Computed values

1. GdAlO3 perovskite [Pnma], (100) surface, 10.6 Å film: r2SCAN maximum site-projected spin moment 6.930 μ_B
2. orthorhombic ScMnAlS4 (scandium manganese aluminum sulfide) [Imma]: r2SCAN+rVV10 maximum site-projected spin moment 4.426 μ_B